gaseous Y(OAc)3, name: tris(acetato)yttrium by ωB97X-D3(BJ) => Y Hirshfeld charge 0.82 e, Hirshfeld charge on each acetato ligand -0.27 e
gaseous YCl3(thf), name: trichloro(tetrahydrofuran)yttrium by ωB97X-D3(BJ) => Y Hirshfeld charge 0.64 e, per-atom Cl Hirshfeld charge -0.32 e, Hirshfeld charge on the tetrahydrofuran ligand 0.33 e